DFT results

| Compound | Method | Remark | Rate constant k_hop(25 °C) per path, easiest direction [s⁻¹] | Rate constant k_hop(100 °C) per path, easiest direction [s⁻¹] | Rate constant k_hop(250 °C) per path, easiest direction [s⁻¹] | Rate constant k_hop(400 °C) per path, easiest direction [s⁻¹] |
|---|---|---|---|---|---|---|
| individual V atom on the (100) surface of Au | transition-state theory on PBEsol with r2SCAN+rVV10's prefactor | the same calculation in r2SCAN+rVV10 missed its lab check on barriers | 3.1e-05 | 0.091 | 810 | 130000 |